Computed values

La2YAg (space group Imm2) | r2SCAN meta-GGA | average Bader charge of La 0.58 e | average Bader charge of Y 0.63 e | average Bader charge of Ag -1.70 e
Nb3CuN (space group Cmcm) | r2SCAN meta-GGA | interband contribution to ε_2 at 3 eV 16 | interband contribution to ε_2 at 5 eV 11